Calculated properties

Within EAM (force field), L10 PdAu (P4/mmm, #123) is found to have a mixing energy relative to Pd and Au in the Fm-3m structure of -38.91 meV atom⁻¹.
L12 PdAu3 (Pm-3m) was studied in GGA-PBE (remark: doubtful), where its mixing energy relative to Pd and Au in the Fm-3m structure equals -66.29 meV atom⁻¹.